DFT results

When the (110) surface of Sr2Ca2In2N (I41/amd) (5.5 Å film) is calculated with HSE06 (remark: doubtful: it includes the strain energy of another functional's geometry), the surface energy is 0.8 J/m2.